DFT results

r2SCAN+rVV10 gives BiPh3 adsorbed on α-cristobalite SiO2(101) with 4.9 single silanols per nm² (coverage 0.61 per nm², intact) a deformation energy of the surface of 0.15 eV, an adsorbate contribution to the deformation energy of 0.08 eV, an interaction energy of the deformed adsorbate and surface of -1.30 eV and an Ec^nl contribution to E_ads of -0.65 eV.
rev-vdW-DF2//r2SCAN+rVV10 predicts that dimethylaluminum chloride on Si(100)(2×1) with one Br on every dimer atom (coverage 0.85 per nm², intact) (remark: not checked against measurements; counts from the monomer, though the vapour can be largely dimers; at best metastable, as a reacted form is lower in r2SCAN+rVV10) has a ΔE_ads (negative means binding) of -0.40 eV.
ωB97M-V//ωB97X-D3(BJ) gives the gas-phase dissociation Ir(MeCp)(CO)2⁻ → Ir(MeCp)(CO)⁻ + CO (remark: not checked against measurements) a reaction energy for dissociation at 0 K of 1.38 eV.
GGA-PBEsol gives a perovskite cell of 8 SrTiO3 units with 1 of its titanium atoms replaced by cerium (stress-free, space group R3) (remark: not checked against measurements) a calculated bandgap of 2.5 eV.
PBEsol on HSE06 geometries gives N on C's site next to a vacancy of C in 4H-SiC in P63mc (4H polytype, charge 0, spin 1/2, on the hexagonal site of C and the quasi-cubic site of C, about Cs symmetry, nucleus: Si with 4 C at 1.88 to 1.91 Å, 3.11 Å from the atom with the most spin, mean of 2 alike) (remark: the isotropic part lacks core polarization) a ²⁹Si isotropic hyperfine coupling constant of -10.9 MHz and a ²⁹Si dipolar hyperfine coupling T (A∥ = a_iso + 2T) of -0.93 MHz.
r2SCAN+rVV10 predicts that La-doped m-ZrO2 (P21/c), 12.5 cat% La, with 3.12% compensating O vacancies (clamped to the polar phase's (001) plane at 0% biaxial strain, in its own lowest orientation, one quasi-random Zr28La4O62 cell) has a Bader charge of La (average) of 2.15 e, a Bader charge of Zr (average) of 2.67 e and a Bader charge of O (average) of -1.34 e.
HSE06-D3(BJ)//r2SCAN+rVV10 gives MoO2Cl2 adsorbed on a full inhibitor layer of methanesulfonic acid (bound by MeSO3H + OH* → CH3SO3* + H2O; 3.6 per nm²) on a-Al2O3 with a surface OH coverage of 7.2 per nm² (1.11 nm² cell) (remark: not checked against measurements; one patch of a glass that a learned potential made; the slab has a lower form) a molecular adsorption energy (negative if bound) of -1.04 eV.
HSE06 on r2SCAN geometries gives an O atom (bonded to 3 In and 1 Ga; 3.98 Å from the defect) at interstitial H (charge -1; as H on metal; nearest metals Zn at 1.7 Å, In at 1.9 Å, Zn at 2.4 Å, In at 3.1 Å and Ga at 3.5 Å) in amorphous InGaZnO4 (remark: such values missed their lab check; a learned potential made the glass; usually not the lowest form at this charge) an oxygen-17 quadrupolar coupling C_Q of -2.64 MHz.